{"compound": "RaAlInTe4", "space_group": "I222", "system": "+2.4% uniaxial strain along [100]", "method": "r²SCAN", "wavenumber of the lowest-lying optical phonon at the Brillouin zone centre (negative if imaginary) [cm⁻¹]": 26.24}
{"compound": "TaZr2Si3C6", "space_group": "P3m1", "method": "PET-MAD-S 1.6 (machine-learned potential)", "stiffness matrix element C44 [GPa]": 7.53, "VRH Poisson's ratio": 0.382}